{"formula": "Au2Cu8Ge", "sg": "C2/m", "case": "(110) surface, 9.6 Å film", "xc": "MACE-MPA-0 (machine-learned potential)", "surface energy γ [J/m²]": 1.08}
{"formula": "orthorhombic Ti2Ni3 (001)", "sg": "Cmcm, #63", "case": "8.5 Å film", "xc": "DFT-LDA", "remark": "doubtful: it includes the strain energy of another functional's geometry", "surface energy γ [J/m²]": 2.46}
{"formula": "trigonal SrSn2Te3 (11-20)", "sg": "P-3m1, #164", "case": "9.0 Å film", "xc": "HISS", "remark": "doubtful: it includes the strain energy of another functional's geometry", "surface energy γ [J/m²]": 0.28}
{"formula": "tetragonal Co3Si (101)", "sg": "I4/mcm, #140", "case": "4.0 Å film", "xc": "PBEsol+SOC", "surface energy γ [J/m²]": 2.18}
{"formula": "orthorhombic SrCa5Zn6 (100)", "sg": "Cmmm, #65", "case": "7.8 Å film", "xc": "BEEF-vdW", "remark": "doubtful: it includes the strain energy of another functional's geometry", "surface energy γ [J/m²]": 0.68}
{"formula": "KMnSbI6", "sg": "P312", "case": "(11-20) surface, 3.8 Å film", "xc": "r2SCAN+rVV10", "remark": "doubtful: it includes the strain energy of another functional's geometry", "surface energy γ [J/m²]": 0.18}
{"formula": "monoclinic LaGa3 (010)", "sg": "C2/m, #12", "case": "10.6 Å film", "xc": "DFT-LDA", "remark": "doubtful: it includes the strain energy of another functional's geometry", "surface energy γ [J/m²]": 1.17}
{"formula": "monoclinic La3RuTe (010)", "sg": "C2/m, #12", "case": "4.3 Å film", "xc": "hybrid DFT (HSE06)", "remark": "doubtful: it includes the strain energy of another functional's geometry", "surface energy γ [J/m²]": 0.66}
{"formula": "tetragonal PdAuIn2 (110)", "sg": "P4/mmm, #123", "case": "4.7 Å film", "xc": "DFT (r2SCAN)", "surface energy γ [J/m²]": 0.57}
{"formula": "monoclinic Y4CoPd (110)", "sg": "C2/c, #15", "case": "12.7 Å film", "xc": "DFT (PBEsol)", "surface energy γ [J/m²]": 0.97}
{"formula": "hexagonal Ca3Ag3AsSb2 (10-10)", "sg": "P-62m, #189", "case": "19.0 Å film", "xc": "PET-OMat-S (machine-learned potential)", "surface energy γ [J/m²]": 0.70}
{"formula": "monoclinic In4AlAs3Sb2 (010)", "sg": "Cm, #8", "case": "8.7 Å film", "xc": "DFT (PBEsol)", "surface energy γ [J/m²]": 0.50}
{"formula": "hexagonal Sr6ZnBi2 (10-10)", "sg": "P-62m, #189", "case": "15.3 Å film", "xc": "DFT (r2SCAN)", "surface energy γ [J/m²]": 0.41}
{"formula": "tetragonal Y2MnAsO8 (100)", "sg": "I-4m2, #119", "case": "3.5 Å film", "xc": "hybrid DFT (HSE06)", "surface energy γ [J/m²]": 0.64}
{"formula": "tetragonal Ti5Ga3 (101)", "sg": "I4/mcm, #140", "case": "8.9 Å film", "xc": "MACE-MPA-0 (machine-learned potential)", "surface energy γ [J/m²]": 1.70}
{"formula": "hexagonal CrNi5 (10-10)", "sg": "P-62m, #189", "case": "14.7 Å film", "xc": "DFT (r2SCAN)", "remark": "doubtful", "surface energy γ [J/m²]": 2.56}
{"formula": "monoclinic Ga4N2PAs (010)", "sg": "Cm, #8", "case": "3.5 Å film", "xc": "MACE-MPA-0 (machine-learned potential)", "surface energy γ [J/m²]": 0.25}
{"formula": "orthorhombic Mg2ZnSi (010)", "sg": "Amm2, #38", "case": "9.7 Å film", "xc": "WC", "remark": "doubtful: it includes the strain energy of another functional's geometry", "surface energy γ [J/m²]": 1.07}
{"formula": "hexagonal Au3Ag2Sn3 (11-20)", "sg": "P63/mcm, #193", "case": "8.2 Å film", "xc": "hybrid DFT (HSE06)", "remark": "doubtful: it includes the strain energy of another functional's geometry", "surface energy γ [J/m²]": 0.53}
{"formula": "monoclinic MgBiS2Br (100)", "sg": "C2/m, #12", "case": "12.6 Å film", "xc": "vdW-DF-C09", "remark": "doubtful: it includes the strain energy of another functional's geometry", "surface energy γ [J/m²]": 0.64}
{"formula": "trigonal La3Te2S (10-10)", "sg": "P-3m1, #164", "case": "11.2 Å film", "xc": "r2SCAN+SOC", "remark": "doubtful: it includes the strain energy of another functional's geometry", "surface energy γ [J/m²]": 0.99}
{"formula": "orthorhombic Rb2LiVS4 (010)", "sg": "Fddd, #70", "case": "6.5 Å film", "xc": "DFT (r2SCAN)", "surface energy γ [J/m²]": 0.21}
{"formula": "orthorhombic MgV5Ru6 (001)", "sg": "Immm, #71", "case": "18.9 Å film", "xc": "r2SCAN+rVV10", "remark": "doubtful: it includes the strain energy of another functional's geometry", "surface energy γ [J/m²]": 3.16}
{"formula": "tetragonal Mn4FePtNi4 (110)", "sg": "P4/m, #83", "case": "14.1 Å film", "xc": "DFT (r2SCAN)", "surface energy γ [J/m²]": 1.94}